DFT results

| formula | symmetry | system | functional | result |
|---|---|---|---|---|
| cesium silver iodide Cs4AgI3 | Cmmm, No. 65 | substitutional copper on the silver site (Cu_Ag), 1 in 4 | DFT-HSE06 | theoretical widest gap in the density of states around EF 2.614 eV; theoretical energy of the lowest unoccupied state relative to the highest occupied state 2.614 eV |
| rock-salt SnSe | Fm-3m | (110) surface, 12.6 Å film | optB88-vdW | surface energy per unit area 0.37 J/m^2 |